Computed values

| Crystal | Symmetry | Functional | Result |
|---|---|---|---|
| Nb5Si3 | #140 | DFT-r2SCAN | free-carrier plasma energy without interband screening 3.05 eV; minimum unscreened plasma energy over polarizations 2.90 eV; lowest-energy plasmon 20.47 eV; total solar absorptance of an opaque surface 41 %; light transmittance τ_v of a 10 nm layer 20 %; hyperbolic window width 0.00 eV |
| ScPd3Zn2 | Cmmm | DFT-r2SCAN | free-carrier plasma energy without interband screening 4.30 eV; minimum unscreened plasma energy over polarizations 2.73 eV; lowest-energy plasmon 11.57 eV; total solar absorptance of an opaque surface 42 %; light transmittance τ_v of a 10 nm layer 23 %; hyperbolic window width 0.00 eV |
| La3Pt4Ga4 | #71 | DFT-r2SCAN | free-carrier plasma energy without interband screening 3.65 eV; minimum unscreened plasma energy over polarizations 3.18 eV; lowest-energy plasmon 13.45 eV; Q_LSP (−ε′/ε″) at 633 nm 0.14; total solar absorptance of an opaque surface 43 %; light transmittance τ_v of a 10 nm layer 29 % |
| Sr2Pt4AuAs3 | #115 | DFT-r2SCAN | free-carrier plasma energy without interband screening 4.24 eV; minimum unscreened plasma energy over polarizations 3.16 eV; lowest-energy plasmon 13.29 eV; total solar absorptance of an opaque surface 47 %; light transmittance τ_v of a 10 nm layer 28 %; hyperbolic window width 0.00 eV |